First-principles data

Q: What does r²SCAN+rVV10 give for an m-HfO₂ (010) slab in vacuum (P21/c, 6 cation layers) (after adsorption of 4 H₂O per 26 Å² on each of the two surfaces) (remark: not checked against measurements; some molecules are loosely bound and turn easily; sensitive to the arrangement of H)?
A: The magnitude of the vacuum-level step across the film is 0.00 eV and the IE shift vs. bare film (from bulk Ev, avg. of both faces) is -2.65 eV.

Task: estimate the r²SCAN+rVV10 result for an m-ZrO₂ (110) slab in vacuum (P21/c, 8 cation layers) (NH substituted for O on both faces, 1 per face per 39 Å² cell) (remark: not checked against measurements; sensitive to the arrangement of H).
Answer: magnitude of the vacuum-level step across the film 0.00 eV and IE shift vs. bare film (from bulk Ev, avg. of both faces) -0.26 eV